First-principles data

| Crystal | Case | Theory | Remark | Quadrupole coupling C_Q of ¹⁷O [MHz] |
|---|---|---|---|---|
| amorphous In-Ga-Zn oxide (In:Ga:Zn = 1:4:1) | O atom (bonded to 2 Ga and 1 Zn; 2.54 Å from the defect) at an O vacancy holding one H (charge -1; as H on metal; the missing O was bonded to 2 Ga and 1 Zn; nearest metals Ga at 1.3 Å, Ga at 1.7 Å, Zn at 2.1 Å, Ga at 3.0 Å and Ga at 3.5 Å) | HSE06 on r²SCAN geometries | such values missed their lab check; a learned potential made the glass; metals trap two of the electrons, and in HSE06 such forms are almost never as stable as charge +1; the sign means little, as η is near 1 | 5.50 |
| am-In2O3 | O atom (bonded to 3 In; 3.81 Å from the defect) at interstitial H (charge +1; as a hydroxyl; nearest metals In at 2.5 Å, In at 2.6 Å, In at 2.7 Å, In at 2.8 Å and In at 2.9 Å) | HSE06 on r²SCAN geometries | such values missed their lab check; a learned potential made the glass | 4.49 |
| amorphous In-Ga-Zn oxide (In:Ga:Zn = 2:1:1) | O atom (bonded to 2 In and 1 Ga; 2.74 Å from the defect) at an O vacancy with one H 3.1 Å away (charge -1; as H on metal; the missing O was bonded to 1 Ga and 2 Zn; the metals nearest to the vacant site are Zn at 1.6 Å, Ga at 1.6 Å, Zn at 2.2 Å, Zn at 2.6 Å and In at 3.3 Å) | HSE06 on r²SCAN geometries | such values missed their lab check; a learned potential made the glass; the structure isn't a minimum in HSE06; it may ionize in a larger cell; metals trap two of the electrons, and in HSE06 such forms are almost never as stable as charge +1 | 6.48 |
| amorphous mixed oxide of indium, gallium and zinc in the atomic proportions 1:1:2 | O atom (bonded to 2 In and 1 Zn; 3.42 Å from the defect) at interstitial H (charge -1; as H on metal; nearest metals Zn at 1.7 Å, In at 2.0 Å, In at 2.8 Å, Zn at 3.1 Å and Ga at 3.4 Å) | LAK on r²SCAN geometries | such values missed their lab check; a learned potential made the glass; usually not the lowest form at this charge | -2.05 |
| amorphous mixed oxide of indium, gallium and zinc in the atomic proportions 10:1:1 | O atom (bonded to 2 In and 1 Ga; 2.75 Å from the defect) at interstitial H (charge +1; as a hydroxyl; nearest metals Zn at 2.5 Å, In at 2.7 Å, In at 2.8 Å, In at 2.8 Å and In at 3.4 Å) | HSE06 on r²SCAN geometries | such values missed their lab check; a learned potential made the glass | 5.10 |
| amorphous Ga-Zn oxide (Ga:Zn = 1:5) | O atom (bonded to 4 Zn at 1.92 to 2.03 Å), defect-free, quenched sample 3 | r²SCAN with semicore states | such values missed their lab check; a learned potential made the glass | 1.65 |
| non-crystalline In-Zn oxide of metal composition In:Zn = 2:1 | O atom (bonded to 4 In; 2.82 Å from the defect) at an O vacancy holding one H (charge -1; as H on metal; the missing O was bonded to 3 In; nearest metals In at 1.7 Å, In at 1.9 Å, In at 2.2 Å, In at 3.3 Å and In at 3.7 Å) | HSE06 on r²SCAN geometries | such values missed their lab check; a learned potential made the glass; it may ionize in a larger cell; metals trap two of the electrons, and in HSE06 such forms are almost never as stable as charge +1 | 2.86 |
| amorphous In-Zn oxide (In:Zn = 5:1) | O atom (bonded to 1 In and 2 Zn; 1.98 Å from the defect) at interstitial H (charge +1; as a hydroxyl; nearest metals Zn at 2.5 Å, In at 2.6 Å, In at 2.7 Å, In at 2.9 Å and In at 3.1 Å) | LAK on r²SCAN geometries | such values missed their lab check; a learned potential made the glass | 2.94 |